First-principles data

When the reaction Ru(cymene)(tmm)* → Ru(cyclo[C(C(CH3)2)CHCHC(CH3)CHCH])(tmm)* + H* on Ru(0001) (cymene: p-cymene, tmm: trimethylenemethane) is calculated with RPBE//rev-vdW-DF2, the TS energy vs. gas-phase reactant is 1.41 eV.
We ran r2SCAN+rVV10//rev-vdW-DF2 on the dissociation of adsorbed NH3 into adsorbed NH2 and H on Br-precovered Mo(110) (6.2 Br atoms per nm²) (periodic surface cell of 1.12 square nanometres) (remark: the same calculation in rev-vdW-DF2 missed its lab check on clean surfaces' barriers; any barrier to entering the layer is left out) and found that its TS energy vs. gas-phase reactant is -0.16 eV.
We ran optB88-vdW//rev-vdW-DF2 on the reaction Cu(hfac)(vtms)* → Cu(CF3C(O)CC(CF3)O)(vtms)* + H* on Al-terminated θ-CuAl2(001) precovered with 15.9 Al per nm² (1.83 nm² cell, hfac: hexafluoroacetylacetonate, vtms: vinyltrimethylsilane, SiC5H12) (remark: the same calculation in rev-vdW-DF2 missed its lab check on clean surfaces' barriers; the barrier may be far too high, as the path may not begin at the reactant's lowest pose) and found that its TS energy vs. gas-phase reactant is -0.58 eV.
When C2H2* dissociation to 2 CH* on Rh(111) pre-covered with 4.0 N atoms/nm² (periodic surface cell of 1.01 square nanometres) is calculated with RPBE//rev-vdW-DF2 (remark: the saddle has no imaginary mode on a rigid slab; any barrier to entering the layer is left out; DFT didn't follow the whole path), the TS energy vs. gas-phase reactant is -1.16 eV.
We ran RPBE//rev-vdW-DF2 on the dissociation of adsorbed H2O into adsorbed OH and H on F-precovered Ir(111) (13.6 F atoms per nm²) (periodic surface cell of 1.03 square nanometres) (remark: any barrier to entering the layer is left out) and found that its TS energy vs. gas-phase reactant is 0.76 eV.